Simulation summary

Formula & Space group & Case & Theory & Result \\
\hline
monoclinic Cd3 S1 Se1 Te2 Zn1 & Pm & - & PBEsol & volume 28.6 Å³/atom \\
RbNa2AuO2 & Pnnm & (001) surface, 10.1 Å film & HISS+SOC & calculated band gap 2.42 eV \\